Computed values

Calculations on Be2K3F7 (C222_1) with r2SCAN, of the electrons alone, at long wavelengths yield a birefringence magnitude of 0.006 and an index of refraction of 1.359.
Calculations on PdSiSe3 (C2/m) with r2SCAN, of the electrons alone, at long wavelengths yield a birefringence magnitude of 0.836 and an index of refraction of 2.832.
Calculations on LiZnPS4 (I-4) with r2SCAN, of the electrons alone, at long wavelengths yield a birefringence magnitude of 0.018.
With r2SCAN, of the electrons alone, at long wavelengths, we obtain for NiSi3P4 (I-42m) a birefringence magnitude of 0.121 and an index of refraction of 3.991.
Calculations on thallium magnesium chloride (TlMgCl3) (Pnma) with r2SCAN, of the electrons alone, at long wavelengths yield a birefringence magnitude of 0.007 and an index of refraction of 1.886.
Calculations on AuCsSe3 (C2/c) with r2SCAN, of the electrons alone, at long wavelengths yield a birefringence magnitude of 0.434 and an index of refraction of 2.578.
With r2SCAN, of the electrons alone, we obtain for iridium(III) bromide (IrBr3) (C2/m) a birefringence magnitude of 0.405 and an index of refraction of 2.338.
Calculations on lithium metaphosphate (LiPO3) (Ama2) with r2SCAN, of the electrons alone, at long wavelengths yield a birefringence magnitude of 0.040 and an index of refraction of 1.449.
Calculations on GaInPdTe4 (I-4) with r2SCAN, of the electrons alone, at long wavelengths yield a birefringence magnitude of 0.037 and an index of refraction of 3.430.
Calculations on BiLi3F6 (Fm-3m) with HSE06, of the electrons alone, at long wavelengths yield a birefringence magnitude of 0.000 and an index of refraction of 1.760.
With HSE06, of the electrons alone, at long wavelengths, we obtain for RbNaBe2B2O6 (P-3m1) a birefringence magnitude of 0.113 and an index of refraction of 1.535.
Calculations on ordered LiI0.4Br0.6 (C2/m) with r2SCAN, of the electrons alone yield a birefringence magnitude of 0.012 and an index of refraction of 1.868.